{"formula": "ReO2F3", "sg": "P21/c", "case": "holes", "xc": "r²SCAN + spin-orbit coupling", "remark": "The holes are so heavy that they may hop rather than move in bands, which the calculation assumes", "peak τ-scaled power factor σS²/τ at 300 K [×10¹⁰ W/(m K² s)]": 3.9, "peak τ-scaled power factor σS²/τ at 600 K [×10¹⁰ W/(m K² s)]": 4.3, "peak τ-scaled power factor σS²/τ at 900 K [×10¹⁰ W/(m K² s)]": 3.8}
{"formula": "MnOF", "sg": "C2/m", "xc": "r2SCAN meta-GGA", "Curie–Weiss θ [K]": -251}